formula & system & theory & result \\
\hline
SiMe2(NMe2)2 adsorbed on bare TiN(100) & coverage 0.86 per nm², intact & r²SCAN+rVV10 & minimum N-Ti distance between adsorbate N and surface Ti 2.50 Å; maximum change in Si–N bond length upon adsorption 0.065 Å; maximum change in C–N bond length upon adsorption 0.035 Å; maximum change in Si–C bond length upon adsorption -0.012 Å \\
SiN(CH$_{3}$)$_{2}$ on the Si/Ti-terminated C54 TiSi$_{2}$(131) surface (a < b < c setting) & - & rev-vdW-DF2 & nearest surface Ti distance from adsorbate N 2.20 Å; shortest adsorbate-surface Si-Si bond length 2.41 Å; nearest surface Ti distance from adsorbate Si 2.75 Å; intramolecular C–N bond length of the adsorbed species 1.48 Å; intramolecular N–Si bond length of the adsorbed species 1.90 Å \\